Simulation summary

| formula | symmetry | system | functional | remark | binding energy of the lowest-energy configuration found (positive = attractive) [eV] |
|---|---|---|---|---|---|
| Cu | #225 | Al_Cu–Mn_Cu defect pair, 108-atom host supercell | RPBE on rescaled r2SCAN geometries | the same calculation in r2SCAN missed its lab check on indium's pairs in Cu and Ag | 0.021 |